surface-bound SiH3N(C(CH3)(NCH(CH3)2))(CH(CH3)2) on the Co(0001) slab | rev-vdW-DF2 (remark: this method missed its lab check on binding energies; some starts fell apart, so it may be short-lived) | harmonic Gibbs free energy of adsorption at 10 Pa and 200 °C: 0.81 eV | harmonic Gibbs free energy of adsorption at 10 Pa and 300 °C: 1.09 eV | harmonic Gibbs free energy of adsorption at 10 Pa and 400 °C: 1.36 eV
CHCOH/Ru(10-15) adsorption system | RPBE//rev-vdW-DF2 (remark: the same calculation in rev-vdW-DF2 missed its lab check on binding energies) | harmonic Gibbs free energy of adsorption at 10 Pa and 200 °C: -1.55 eV | harmonic Gibbs free energy of adsorption at 10 Pa and 300 °C: -1.27 eV | harmonic Gibbs free energy of adsorption at 10 Pa and 400 °C: -1.00 eV
SiH4/Mo(110) adsorption system | r²SCAN+rVV10//rev-vdW-DF2 (remark: the same calculation in rev-vdW-DF2 missed its lab check on binding energies; some starts fell apart, so it may be short-lived) | harmonic Gibbs free energy of adsorption at 10 Pa and 200 °C: -1.69 eV | harmonic Gibbs free energy of adsorption at 10 Pa and 300 °C: -1.45 eV | harmonic Gibbs free energy of adsorption at 10 Pa and 400 °C: -1.22 eV
surface-bound RuO4 on aluminum-terminated RuAl(100) | r²SCAN+rVV10//rev-vdW-DF2 (remark: the same calculation in rev-vdW-DF2 missed its lab check on binding energies; the surface itself rearranges) | harmonic Gibbs free energy of adsorption at 10 Pa and 200 °C: -6.88 eV | harmonic Gibbs free energy of adsorption at 10 Pa and 300 °C: -6.59 eV | harmonic Gibbs free energy of adsorption at 10 Pa and 400 °C: -6.31 eV
CH2NH adsorbed on Al-terminated Al3Ta(110) | optB88-vdW//rev-vdW-DF2 (remark: the same calculation in rev-vdW-DF2 missed its lab check on binding energies) | harmonic Gibbs free energy of adsorption at 10 Pa and 200 °C: -0.23 eV | harmonic Gibbs free energy of adsorption at 10 Pa and 300 °C: 0.05 eV | harmonic Gibbs free energy of adsorption at 10 Pa and 400 °C: 0.32 eV
CH3N(CH3)CH2C(CH3)O adsorbed on Ni-terminated δ-Ni2Si(100) (axes b < a < c) | rev-vdW-DF2 (remark: this method missed its lab check on binding energies) | harmonic Gibbs free energy of adsorption at 10 Pa and 200 °C: -0.43 eV | harmonic Gibbs free energy of adsorption at 10 Pa and 300 °C: -0.11 eV | harmonic Gibbs free energy of adsorption at 10 Pa and 400 °C: 0.20 eV
AlClI2 adsorbed on the Al/Co-terminated CoAl(110) surface | rev-vdW-DF2 (remark: this method missed its lab check on binding energies; an adsorbate has partly split; some starts fell apart, so it may be short-lived) | harmonic Gibbs free energy of adsorption at 10 Pa and 200 °C: -2.14 eV | harmonic Gibbs free energy of adsorption at 10 Pa and 300 °C: -1.87 eV | harmonic Gibbs free energy of adsorption at 10 Pa and 400 °C: -1.59 eV
SiF2I2 adsorbed on the silicon-terminated (021) face of the C49 polymorph of TiSi2 (a axis shortest, b axis longest) | optB88-vdW//rev-vdW-DF2 (remark: the same calculation in rev-vdW-DF2 missed its lab check on binding energies) | harmonic Gibbs free energy of adsorption at 10 Pa and 200 °C: 0.77 eV | harmonic Gibbs free energy of adsorption at 10 Pa and 300 °C: 1.03 eV | harmonic Gibbs free energy of adsorption at 10 Pa and 400 °C: 1.28 eV
SiCl3CH3 adsorbed on Si-terminated tetragonal MoSi2(112) | optB88-vdW//rev-vdW-DF2 (remark: the same calculation in rev-vdW-DF2 missed its lab check on binding energies) | harmonic Gibbs free energy of adsorption at 10 Pa and 200 °C: 0.66 eV | harmonic Gibbs free energy of adsorption at 10 Pa and 300 °C: 0.90 eV | harmonic Gibbs free energy of adsorption at 10 Pa and 400 °C: 1.13 eV
Al(N(CH3)2)2Cl adsorbed on the Al-terminated γ-TiAl(110) surface | RPBE//rev-vdW-DF2 (remark: the same calculation in rev-vdW-DF2 missed its lab check on binding energies) | harmonic Gibbs free energy of adsorption at 10 Pa and 200 °C: 0.18 eV | harmonic Gibbs free energy of adsorption at 10 Pa and 300 °C: 0.50 eV | harmonic Gibbs free energy of adsorption at 10 Pa and 400 °C: 0.82 eV
Ir(MeCp)(cod) adsorbed on Ir(211), cod: 1,5-cyclooctadiene | optB88-vdW//rev-vdW-DF2 (remark: the same calculation in rev-vdW-DF2 missed its lab check on binding energies) | harmonic Gibbs free energy of adsorption at 10 Pa and 200 °C: -2.76 eV | harmonic Gibbs free energy of adsorption at 10 Pa and 300 °C: -2.43 eV | harmonic Gibbs free energy of adsorption at 10 Pa and 400 °C: -2.11 eV
SiH3N(C(CH3)(NCH3))(CH3) fragment on the NiSi2(111) surface terminated by Si | r²SCAN+rVV10//rev-vdW-DF2 (remark: the same calculation in rev-vdW-DF2 missed its lab check on binding energies) | harmonic Gibbs free energy of adsorption at 10 Pa and 200 °C: 0.28 eV | harmonic Gibbs free energy of adsorption at 10 Pa and 300 °C: 0.59 eV | harmonic Gibbs free energy of adsorption at 10 Pa and 400 °C: 0.88 eV
CH3CH2CH2CH3 adsorbed on Ni/Si-terminated NiSi(111) | rev-vdW-DF2 (remark: this method missed its lab check on binding energies) | harmonic Gibbs free energy of adsorption at 10 Pa and 200 °C: 0.69 eV | harmonic Gibbs free energy of adsorption at 10 Pa and 300 °C: 0.91 eV | harmonic Gibbs free energy of adsorption at 10 Pa and 400 °C: 1.13 eV
surface-bound NbBr3 on silicon-terminated NbSi2(10-12) | optB88-vdW//rev-vdW-DF2 (remark: the same calculation in rev-vdW-DF2 missed its lab check on binding energies; the surface itself rearranges) | harmonic Gibbs free energy of adsorption at 10 Pa and 200 °C: -2.96 eV | harmonic Gibbs free energy of adsorption at 10 Pa and 300 °C: -2.66 eV | harmonic Gibbs free energy of adsorption at 10 Pa and 400 °C: -2.36 eV
C2H4 adsorbed on the Al-terminated θ-CuAl2(001) surface | optB88-vdW//rev-vdW-DF2 (remark: the same calculation in rev-vdW-DF2 missed its lab check on binding energies) | harmonic Gibbs free energy of adsorption at 10 Pa and 200 °C: -0.02 eV | harmonic Gibbs free energy of adsorption at 10 Pa and 300 °C: 0.23 eV | harmonic Gibbs free energy of adsorption at 10 Pa and 400 °C: 0.48 eV
Al(N(CH3)2)Cl2* on Al/Ir-terminated IrAl(110) | RPBE//rev-vdW-DF2 (remark: the same calculation in rev-vdW-DF2 missed its lab check on binding energies) | harmonic Gibbs free energy of adsorption at 10 Pa and 200 °C: 0.26 eV | harmonic Gibbs free energy of adsorption at 10 Pa and 300 °C: 0.55 eV | harmonic Gibbs free energy of adsorption at 10 Pa and 400 °C: 0.83 eV
N2H4/Rh(111) adsorption system | RPBE//rev-vdW-DF2 (remark: the same calculation in rev-vdW-DF2 missed its lab check on binding energies) | harmonic Gibbs free energy of adsorption at 10 Pa and 200 °C: 0.68 eV | harmonic Gibbs free energy of adsorption at 10 Pa and 300 °C: 0.93 eV | harmonic Gibbs free energy of adsorption at 10 Pa and 400 °C: 1.18 eV
SiI3CH2CHCH2 adsorption on Si-terminated MnP-type RhSi(011), axes ordered b < a < c | r²SCAN+rVV10//rev-vdW-DF2 (remark: the same calculation in rev-vdW-DF2 missed its lab check on binding energies) | harmonic Gibbs free energy of adsorption at 10 Pa and 200 °C: -0.05 eV | harmonic Gibbs free energy of adsorption at 10 Pa and 300 °C: 0.28 eV | harmonic Gibbs free energy of adsorption at 10 Pa and 400 °C: 0.60 eV
cyclo-CHCHCHCHCHCHCHCH_ads at the Cu(111) surface | r²SCAN+rVV10//rev-vdW-DF2 (remark: the same calculation in rev-vdW-DF2 missed its lab check on binding energies) | harmonic Gibbs free energy of adsorption at 10 Pa and 200 °C: -1.20 eV | harmonic Gibbs free energy of adsorption at 10 Pa and 300 °C: -0.93 eV | harmonic Gibbs free energy of adsorption at 10 Pa and 400 °C: -0.66 eV
Al(CH3)2F adsorbed on the Al/Ni-terminated NiAl(110) surface | r²SCAN+rVV10//rev-vdW-DF2 (remark: the same calculation in rev-vdW-DF2 missed its lab check on binding energies) | harmonic Gibbs free energy of adsorption at 10 Pa and 200 °C: -0.14 eV | harmonic Gibbs free energy of adsorption at 10 Pa and 300 °C: 0.12 eV | harmonic Gibbs free energy of adsorption at 10 Pa and 400 °C: 0.39 eV
WOBr2/W(110) adsorption system | r²SCAN+rVV10//rev-vdW-DF2 (remark: the same calculation in rev-vdW-DF2 missed its lab check on binding energies; some starts fell apart, so it may be short-lived) | harmonic Gibbs free energy of adsorption at 10 Pa and 200 °C: -4.13 eV | harmonic Gibbs free energy of adsorption at 10 Pa and 300 °C: -3.83 eV | harmonic Gibbs free energy of adsorption at 10 Pa and 400 °C: -3.53 eV